Computed values

| Formula | Space group | Case | Theory | Mean outward NN displacement Δr around the defect [Å] | Maximum host-atom displacement Δr_max [Å] |
|---|---|---|---|---|---|
| CuHfZn | P-6m2 | neutral Cu-on-Hf antisite defect, 36-atom cell | r2SCAN | -0.043 | 0.131 |
| Cd4S4SeZn | Cm | neutral missing Cd atom (site 3 of 4), 30-atom cell | r2SCAN | -0.112 | 0.129 |